Heusler Ni2ZrGa (Fm-3m), r2SCAN structure
functional: r2SCAN+SOC
remark: the lattice has imaginary phonons at 295 K in one or more functionals
ballistic conductance per unit area across the (001) plane: 0.682 ×10¹⁵ S/m²
ballistic conductance per unit area across the (110) plane: 0.733 ×10¹⁵ S/m²
ballistic conductance per unit area across the (111) plane: 0.784 ×10¹⁵ S/m²

RuO(EtCp) adsorbed on Ru(0001)
functional: rev-vdW-DF2
minimum Ru-Ru bond length between adsorbate and surface: 2.45 angstrom
closest O(ads)–Ru(surf) contact: 2.01 angstrom
longest carbon-carbon bond length in the adsorbate: 1.52 angstrom
longest Ru–C bond in the adsorbed species: 2.27 angstrom
r(Ru–O) within the adsorbate: 2.02 angstrom

SiH2Cl* → SiHCl* + H* on the Si-terminated tetragonal MoSi2(112) surface
functional: harmonic transition-state theory on RPBE//rev-vdW-DF2
remark: no saddle, as the path falls straight to the products
200 °C forward rate constant, log10(k/s⁻¹): 5.6
300 °C forward rate constant, log10(k/s⁻¹): 6.7
400 °C forward rate constant, log10(k/s⁻¹): 7.5
log10(k_rev/s⁻¹) at 300 °C, per site at unit coverages: 5.4

fully strained Al0.25Ga0.75N on (0001) GaN, Ga atom (bonded to 4 N at 1.94 to 1.96 Å; 3.4 Å from the defect's centre; 1.6 Å into the Al0.25Ga0.75N from the interface at the Ga face (0001) of GaN) at interstitial H (charge +1; 2.7 Å into the Al0.25Ga0.75N from the interface at the Ga face (0001) of GaN) in a stack
functional: HSE06 ΔSCF
remark: atoms' shifts narrowly missed their lab check; one small model of the interface; the alloy is an ordered stand-in; includes this model's interface dipole
Ga 2p XPS chemical shift relative to the average binding energy inside defect-free GaN: 0.44 eV

anatase-phase TiO2(101) slab, bare at the start, after O → 2 Br replacement at 3.4 O sites per nm², reaction O(surface) + 2 HBr(g) → 2 Br(surface) + H2O(g), surface unit cell of 1.16 nm²
functional: r2SCAN+rVV10
remark: not checked against measurements
integral reaction energy at this coverage, averaged from zero coverage: -0.93 eV
avg. reaction energy, initial coverage 2.6 nm⁻², final coverage as stated: -0.34 eV

gas-phase silylation ScCp2Cl + SiH4 → Sc(SiH3)Cp2 + HCl
functional: ωB97M-V//ωB97X-D3(BJ)
Eckart tunneling coefficient of the highest-lying transition state at 100 °C: 1
Eckart tunneling coefficient of the highest-lying transition state at 200 °C: 1
Eckart tunneling coefficient of the highest-lying transition state at 300 °C: 1
Eckart tunneling coefficient of the highest-lying transition state at 400 °C: 1

ordered In0.25Al0.75P (P-43m, no. 215), silver-on-aluminum substitution (AgAl), atomically ordered alloy
functional: DD-RSH-CAM
highest stable charge state: 1 e
minimum stable charge state: -2 e

otherwise clean Si(001)-2×1, reaction GeH2* → GeH* + H* (decomposition of an adsorbed fragment; the group's H moves to a surface Si atom that is bonded to its site) bridging neighbouring atoms of two dimers in one row (Si and Si), 2.36 nm² cell
functional: RPBE//r2SCAN+rVV10
remark: not checked against measurements
reaction energy to the product at the most stable site found: -0.81 eV

copper cluster (n = 3) on a bare TaN(100) substrate in the distorted cubic phase, most stable configuration found, no reaction with the surface
functional: RPBE
remark: the same calculation in r2SCAN+rVV10 missed its lab check; a soft, vacancy-free slab, unlike the real crystal
−E_form per atom of the adsorbed cluster, relative to isolated adatoms (positive = stable): 0.37 eV
detachment energy of one atom to an isolated adatom: 0.67 eV
ΔE per atom relative to bulk metal: 0.94 eV
E_b/n relative to isolated gas-phase atoms (positive = bound): 2.09 eV

aqueous complexation reaction [AuBr2(H2O)2]⁺ + Br⁻ = [AuBr3(H2O)]⁰ + H2O
functional: r2SCAN-D4/SMD//B3LYP-D4 with no outer waters
remark: the same calculation in ωB97M-V/SMD missed its lab check; the method's mean absolute error on like measurements is 8.8 log units
log10 of the association constant at 25 °C: 20.3

amorphous In-Ga-Zn oxide (In:Ga:Zn = 2:3:1), Ga atom (bonded to 5 O; 2.85 Å from the defect) at an O vacancy holding one H (charge -1; as H on metal; the missing O was bonded to 1 In and 2 Ga; nearest metals Ga at 1.8 Å, Ga at 1.8 Å, In at 2.1 Å, Ga at 3.6 Å and Ga at 3.6 Å)
functional: HSE06 on r2SCAN geometries
remark: such values missed their lab check; a learned potential made the glass; it may ionize in a larger cell; metals trap two of the electrons, and in HSE06 such forms are almost never as stable as charge +1
nuclear quadrupole coupling constant C_Q of ⁷¹Ga: 9.0 MHz

SiO2/Si(110), O atom (bonded to 2 Si at 1.66 to 1.68 Å with an angle of 120°; 1.5 Å from the defect's centre; 0.3 Å into the Si from the interface) at a Si vacancy (charge 0; 1.0 Å into the Si from the interface) in a stack
functional: HSE06
remark: one small model of the interface; atoms move off their sites
IAO atomic charge of oxygen in the electronic ground state: -0.91 e

amorphous SiO2 surface bearing 4.1 OH per square nanometer, etch step (*O)SiCl3 + HF(g) → *OH + SiCl3F(g) (HF breaking the last Si-O back bond; once the site has reacted with 2 HCl), Si center, neighbors before reaction O (1.61 Å), Cl (2.01 Å), Cl (2.03 Å) and Cl (2.04 Å), scission of the 1.61 Å bond, 1.45 nm² cell
functional: transition-state theory on HSE06-D3(BJ)//r2SCAN+rVV10 with a ωB97M-V cluster correction
remark: r2SCAN+rVV10 missed its lab check on barriers; one patch of a glass that a learned potential made; one site of one small amorphous model; the surface is metastable, as it has a lower form
log10 of the reaction rate per free site in s⁻¹ from the gas phase at 1 Torr and 25 °C: -12.2
log10 of the reaction rate per free site in s⁻¹ from the gas phase at 1 Torr and 250 °C: -6.0
log10 of the reaction rate per free site in s⁻¹ from the gas phase at 1 Torr and 600 °C: -2.6
log10(k/s⁻¹) for barrier crossing from the adsorbed state at 25 °C: -11.7
log10(k/s⁻¹) for barrier crossing from the adsorbed state at 250 °C: -1.4
log10(k/s⁻¹) for barrier crossing from the adsorbed state at 600 °C: 4.1

reaction TiCpCl* → TiCl* + (Cp)* on Si-terminated TiSi(210) (axes b < c < a)
functional: r2SCAN+rVV10//rev-vdW-DF2
remark: the same calculation in rev-vdW-DF2 missed its lab check; DFT didn't follow the whole path
activation energy from the adsorbed reactant: 1.77 eV

GeHF2 + Cl⁺ dissociation channel of isolated GeHF2Cl⁺
functional: ωB97M-V//ωB97X-D3(BJ)
remark: not checked against measurements
dissociation energy D_0: 5.07 eV

InGaZnO4 in the amorphous state, O atom (neighbours Ga at 1.85 Å (which has 4 O), Ga at 1.86 Å (4 O), Zn at 2.00 Å (4 O); 2.83 Å from the defect) at an O vacancy (charge +2; the missing O was bonded to 1 In and 2 Ga; nearest metals In at 2.1 Å, Ga at 2.6 Å, Ga at 2.7 Å, Ga at 2.8 Å and Zn at 3.0 Å), broadening width 1 eV, energies corrected to reproduce the experimental peak in ZnO
functional: r2SCAN with half a core hole
remark: such values missed their lab check; a learned potential made the glass; includes a lasting rearrangement of the glass
O K-edge onset energy (σ = 0.25 Mb): 532.83 eV
O K-edge XAS intensity-weighted average energy (IWAE, 528–548 eV): 539.05 eV
O K-edge XAS peak position (1st of 4 peaks): 535.8 eV
O K-edge XAS peak position (peak 2 of 4): 537.2 eV
energy position of peak 3 of 4 in the O K-edge absorption spectrum: 540.5 eV
E_peak (O K-edge XAS, peak 4 of 4): 544.4 eV

Al-substituted polar orthorhombic HfO2 with Al on 6.25% of cation sites and 1.56% of the O sites vacant to compensate it, (001) film, ε_xx = ε_yy = -1%, single SQS cell (Hf30Al2O63)
functional: r2SCAN
remark: not checked against measurements
mean static k value at fixed strain: 23.0
out-of-plane static dielectric constant at fixed strain: 26.9
ε_∞ (mean): 4.62
static dielectric constant along the long a axis at fixed strain: 19.2
strain-clamped static dielectric constant ε_bb: 22.8
low-frequency dielectric constant along [001], the polar axis, at constant strain: 26.9

CH3CH2C adsorbed on C49 TiSi2(021) with Si termination (a < c < b setting)
functional: rev-vdW-DF2
remark: this method missed its lab check
formation energy ΔE_f with respect to gaseous CH4 and H2: 1.91 eV

Pca2_1 ZrO2 (011) slab in vacuum (8 cation layers), polar axis c, in-plane lattice relaxed, with areas as cut, with 1 × (OH⁻ added on the positive face and H⁺ added on the negative face) per 38 Å² cell
functional: r2SCAN+rVV10
remark: not checked against measurements
mid-film polar off-centering as a proportion of bulk, measured along the bulk off-centering direction: 114 %
in-plane polar displacement of cations relative to anions at the film centre (magnitude): 0.238 angstrom
cation off-centering with respect to the anion sublattice in the middle of the film, toward the positive face: 0.229 angstrom

EtSH adsorbed on bare β-Ga2O3(010), associative (non-dissociative) adsorption at 0.73 nm⁻²
functional: RPBE-D3//r2SCAN+rVV10
remark: not checked against measurements; the surface is metastable, as it has a lower form; at best metastable, as a reacted form is lower in r2SCAN+rVV10
binding energy to the surface (negative if bound): -1.40 eV

4H-silicon carbide, hafnium-on-carbon substitution (HfC), 4H, C h-site, q = 0, off-site relaxed Hf, akin to an interstitial plus adjacent vacancy
functional: PBEsol
remark: from a small supercell, whose images affect the defect strongly; rough, as it relaxed to another structure than r2SCAN's; that move may be an artifact of one k-point; rough, as its distortion may be an artifact of one k-point
distance r(Hf–C) to the nearest C (counting atoms neighbouring Hf or its initial position): 2.30 angstrom
longitudinal spring constant between hafnium and its nearest carbon atom among the neighbors of its relaxed and initial positions: 7.1 eV/Å²
interatomic distance from Hf to each of its 2 nearest Si among the neighbours of Hf and of its original site: 2.35 angstrom
Hf–Si stretching force constant for the 2 nearest Si atoms among the neighbors of Hf and of its initial site: 17.0 eV/Å²
hafnium–silicon separation (3rd closest Si atom neighbouring Hf or its initial position): 2.39 angstrom
stretching constant k(Hf–Si) for the 3rd nearest Si among atoms neighboring Hf or its starting site: 13.7 eV/Å²

dicobalt hexacarbonyl tert-butylacetylene adsorbed on β-Si3N4(0001) with 6.0 F and 6.0 NH per nm², associative (non-dissociative) adsorption at 0.67 nm⁻²
functional: r2SCAN+rVV10
shortest adsorbate-surface H···H contact (non-bonded): 2.09 angstrom
largest adsorption-induced change in Co-C bond length: 0.012 angstrom

gallium nitride, defect pair of a germanium-on-gallium substitution and a gallium vacancy (GeGa–VGa), q = +1, S = 3/2, approximately C1 symmetry
functional: r2SCAN on HSE06 geometries
remark: the ground state is unsure
total net spin on gallium atoms: -0.05 electrons
total net spin on germanium atoms: 0.00 electrons
total net spin on nitrogen atoms: 3.05 electrons

anatase cell of 8 TiO2 units in which neodymium replaces 2 of the titanium atoms and 1 oxygen atom is missing, minimum-energy configuration among those examined, at zero applied stress
functional: LDA
remark: the same calculation in r2SCAN+rVV10 missed its lab check; the rutile cell is partly reconstructed; the anatase cell is probably only metastable; the anatase cell is partly reconstructed; these methods wrongly put other TiO2 phases below rutile
relative phase energy E − E(rutile): -117.8 meV per formula unit

INT2 for aqueous H3PO4-assisted Si–N hydrolysis of the Si3N4 model cluster Si(NHSiH3)2(NH2)-NHSiH3, 3 further explicit waters, etchant at 1 mol/L, associative path; at this point: adduct
functional: ωB97M-V/SMD//B3LYP-D4
Si-N WBO (bond to leaving group): 0.42
IAO partial charge of the central Si: 1.73 e
IAO charge q(N) of the leaving atom: -0.93 e
WBI(Si–O, new bond): 0.74

gas-phase dissociation Cu(acac)(PF3) → Cu(acac) + PF3, acac: acetylacetonato
functional: r2SCAN-D4//ωB97X-D3(BJ)
remark: not checked against measurements
ΔE_diss(0 K): 1.82 eV

zinc oxide, iron-on-zinc substitution (FeZn), charge +1, spin 5/2, about C3v symmetry, nucleus: O with 4 Zn at 1.96 to 1.98 Å, 4.95 Å from the atom with the most spin, mean of 9 alike
functional: DD-PBE0 on HSE06 geometries
isotropic ¹⁷O hyperfine constant A_iso: -0.29 MHz
axial component of the ¹⁷O hyperfine tensor, (A∥ − A_iso)/2: -0.18 MHz
¹⁷O quadrupolar coupling constant C_Q: -0.31 MHz
local spin population from Voronoi analysis: 0.003 electrons

adsorbed Al(CH3)I2 on Mo(110)
functional: optB88-vdW//rev-vdW-DF2
remark: the same calculation in rev-vdW-DF2 missed its lab check; a bond is so stretched that an adsorbate may be little more than its pieces; a pose with a barely broken bond is lower; some starts fell apart, so it may be short-lived
ΔE_ads (negative for stable adsorption): -4.02 eV
E_f (vs. Al(s), CH4(g), HI(g), H2(g)): -5.53 eV

extrinsic stacking fault on (1 1 1) with displacement vector 1/6[1 1 -2] on each of two planes in fcc Au
functional: PBEsol + Landauer transport
remark: the same calculation in r2SCAN missed its lab check
Sharvin-corrected specific resistance: 0.0471 fΩ m²
⟨R⟩, average electron reflection probability: 3.80 %
Landauer–Büttiker conductance per unit area: 0.8076 ×10¹⁵ S/m²

amorphous SiOCN (hydrogen content 11 at.%, cell composition Si40O40N18C10H14), reaction Si-N + NH3 → Si-NH2 + H-N of one molecule with one Si-N bond, for one typical Si–N bond of length 1.77 Å, Si bound to 1 O and 3 N, departing N bound to 3 Si, Si–N–Si angles of 119° and 122° to this bond
functional: r2SCAN+rVV10
remark: this method missed its lab check on reaction energies; the glass is a bond-switching model
E(product) − E(empty glass) − E(free molecule): 1.20 eV

ligand-exchange pathway from AlF3 + SiH2Cl2 to AlHF2 + SiHCl2F in the gas phase
functional: PBE0-D3(BJ)//ωB97X-D3(BJ)
remark: not checked against measurements
activation enthalpy at 298 K relative to the separated reactants on the singlet surface: 23.3 kJ mol⁻¹

the reaction Co(Me-amd)* + H* → Co* + HMe-amd* on Co(0001), HMe-amd: N,N'-dimethylacetamidine, Me-amd: N,N'-dimethylacetamidinate
functional: RPBE//rev-vdW-DF2
remark: this method puts whole depositions too far uphill
ΔE_r (each adsorbed species calculated separately): 0.56 eV